Ga₅PAs₄ [R3m, No. 160], (11-20) face, 7.9 Å thick film / DFT (PBEsol) / surface energy 0.70 J/m2
WTiO₄ [P2₁/c, No. 14], (001) face, 5.0 Å thick film / PET-MAD-S 1.6 (machine-learned potential) / surface energy 1.23 J/m2
HgCd₂S₂Se [P3m1, No. 156], (11-20) face, 4.2 Å thick film / PBE+D3 (remark: doubtful: it includes the strain energy of another functional's geometry) / surface energy 0.39 J/m2
FeB-type titanium monosilicide, (001) face, 7.5 Å thick film / DFT (PBEsol) (remark: doubtful: it includes the strain energy of another functional's geometry) / surface energy 2.68 J/m2
In₂AlSb₃ [P3m1, No. 156], (11-20) face, 6.7 Å thick film / PET-MAD-S 1.6 (machine-learned potential) / surface energy 0.53 J/m2
HfTiO₄ (hafnium titanate) [I4₁md, No. 109], (110) face, 9.4 Å thick film / MACE-MPA-0 (machine-learned potential) / surface energy 0.80 J/m2
LaIrSi₃ [I4mm, No. 107], (100) face, 8.5 Å thick film / r²SCAN+rVV10 (remark: doubtful: it includes the strain energy of another functional's geometry) / surface energy 1.51 J/m2
rock-salt indium nitride, (001) face, 20.9 Å thick film / DFT (PBE) (remark: doubtful: it includes the strain energy of another functional's geometry) / surface energy 0.69 J/m2
CaLaAlO4 [I4mm], (100) surface, 7.4 Å film / DFT (PBEsol) / surface energy 1.27 J/m2
Y₂HfO₅ [Cmcm, No. 63], (001) face, 10.9 Å thick film / SevenNet-0 (machine-learned potential) / surface energy 1.19 J/m2
ZnTe (zinc telluride) [F-43m, No. 216], (110) face, 15.3 Å thick film / PET-MAD-S 1.6+D3(BJ) (machine-learned potential) / surface energy 0.49 J/m2; vs experimental value: surface energy 0.56 J/m² ((110) face, fracture energy, fracture experiments)
AgAl₆ [R-3, No. 148], (11-20) face, 3.8 Å thick film / DFT (PBEsol) / surface energy 1.03 J/m2
TaW [Cmmm, No. 65], (100) face, 8.0 Å thick film / DFT (PBEsol) / surface energy 3.70 J/m2
Hf₃C₂N [I4/mmm, No. 139], (001) face, 6.9 Å thick film / DFT (PBEsol) / surface energy 2.07 J/m2
Ni₃Fe [Pmmn, No. 59], (100) face, 4.1 Å thick film / PET-OMat-S (machine-learned potential) / surface energy 2.03 J/m2
HfZrO₄ (HZO) [I4₁/a, No. 88], (110) face, 5.4 Å thick film / DFT (PBE) (remark: doubtful: it includes the strain energy of another functional's geometry) / surface energy 1.58 J/m2